Computed values

clean molybdenum (110) surface, tricarbonyl(2,3-dimethylbutadiene)ruthenium adsorbed, 1.12 nm² cell
functional: r²SCAN+rVV10
minimum C(molecule)–Mo(surface) distance: 2.17 Å
minimum O(molecule)–Mo(surface) distance: 2.15 Å
Δd_max(C–O)/d0 upon adsorption: 17 %
net Bader charge on the adsorbed molecule: -3.00 e